{"compound": "MoV(110) slab", "space_group": "#221", "system": "thickness t = 12.9 Å", "method": "vdW-DF3-opt2", "WF [eV]": 4.88}
{"compound": "CuUO4(010) slab", "space_group": "#14", "system": "thickness t = 9.9 Å", "method": "OFR2", "WF [eV]": 5.93}
{"compound": "Ag3Te2", "space_group": "P-421m", "system": "(001) surface, 10.2 Å film", "method": "MS-B86bl", "WF [eV]": 4.93}
{"compound": "Hf3Si", "system": "film with its surfaces parallel to the (111) planes, ~7 Å thick", "method": "r²SCAN", "WF [eV]": 4.09}
{"compound": "Al2Cu4Ni(010) slab", "space_group": "#8", "system": "thickness t = 7.1 Å", "method": "LDA", "WF [eV]": 4.79}
{"compound": "Sn2AuPd8(001) slab", "space_group": "#12", "system": "thickness t = 12.1 Å", "method": "r²SCAN", "WF [eV]": 4.63}
{"compound": "NiCo3Mn4(100) slab", "space_group": "#139", "system": "thickness t = 10.0 Å", "method": "HSE06", "WF [eV]": 4.04}
{"compound": "Ni5Mn", "system": "film with its surfaces parallel to the (10-10) planes, ~7 Å thick ({11-20} of the parent hexagonal lattice), outermost Ni replaced by Pd", "method": "HISS", "remark": "doubtful", "WF [eV]": 4.41}
{"compound": "SnInPd2Sr(100) slab", "space_group": "#129", "system": "thickness t = 9.3 Å", "method": "vdW-DF-C09", "WF [eV]": 3.53}
{"compound": "ZrNb2WN4", "space_group": "P3m1", "system": "(11-20) surface, 7.4 Å film", "method": "BLYP", "WF [eV]": 3.23}
{"compound": "Nb3As2P", "space_group": "Imm2", "system": "(010) surface, 5.1 Å film", "method": "HSE06", "WF [eV]": 4.69}
{"compound": "CrRbSe2(11-20) slab", "space_group": "#160", "system": "thickness t = 3.8 Å", "method": "BLYP", "WF [eV]": 2.88}
{"compound": "FeMo4Nb5(110) slab", "space_group": "#123", "system": "thickness t = 9.0 Å", "method": "HSE06", "remark": "doubtful", "WF [eV]": 4.50}
{"compound": "Sn4Au2Pd(010) slab", "space_group": "#12", "system": "thickness t = 10.4 Å", "method": "vdW-DF3-opt2", "WF [eV]": 4.69}
{"compound": "AlPtLu(001) slab", "space_group": "#62", "system": "thickness t = 11.5 Å", "method": "r²SCAN+SOC", "WF [eV]": 3.44}
{"compound": "PdYBC(100) slab", "space_group": "#129", "system": "thickness t = 11.1 Å", "method": "HSE06", "remark": "doubtful", "WF [eV]": 3.57}